First-principles data

formula	symmetry	method	remark	result
Mg2NiN2	C2/m	HSE06	doubtful	calculated direct gap Eg,dir 1.025 eV
tetragonal AgHg2GaSe4	I-42m	vdW-DF3-opt1	-	V/N 26.9 Å³ per atom